DFT results

Q: What does r2SCAN give for Na migration by the vacancy mechanism in TaC (Fm-3m) (on Ta's site, paired with a vacancy of Ta)?
A: The QTAIM charge of Na in the ground-state configuration is 0.80 e, the Na magnetic moment in the lowest-energy configuration is 0 μ_B, the relaxation volume Ω_rel of the lowest-energy state is -0.7 Å3 and the closest Na-C contact in the lowest-energy structure is 2.30 Å.

Task: estimate the harmonic transition-state theory on rev-vdW-DF2 result for SiBr3Cl* dissociation to SiBr3* + Cl* over the hexagonal MoSi2(10-11) surface with Si termination (remark: this method missed its lab check on barriers; the surface itself rearranges).
Answer: 200 °C forward rate constant, log10(k/s⁻¹) 4.2, 300 °C forward rate constant, log10(k/s⁻¹) 5.7, 400 °C forward rate constant, log10(k/s⁻¹) 6.8, log10 kb (s⁻¹ per site, unit coverages) at 300 °C -2.4 and log10 of the reaction probability per incident gas molecule at 300 °C -7.1

Q: What does rev-vdW-DF2 give for the Ti5Si3(0001) slab with one In atom substituted at the Ti site 0.2 Å below its Si/Ti-terminated surface (remark: this method missed its lab check on pure metals)?
A: The substitution energy E_sub with InH3 gas minus 3/2 H2 as the In reservoir and solid Ti as the Ti reservoir is -1.91 eV and the ΔE_seg (this site minus the equivalent site at 5.1 Å depth) is -1.63 eV.

Task: estimate the HSE06 on r2SCAN geometries result for an O atom (bonded to 3 Ga at 1.86 to 2.21 Å) in amorphous gallium zinc oxide with an atomic Ga:Zn ratio of 2:1 (melt-quench model no. 4, without defects) (remark: such values missed their lab check; a learned potential made the glass).
Answer: nuclear quadrupole coupling constant C_Q of ¹⁷O 6.79 MHz